Simulation summary

formula	symmetry	functional	atomic volume [Å³ per atom]
MgBe2P2	P-3m1	HSE06	14.1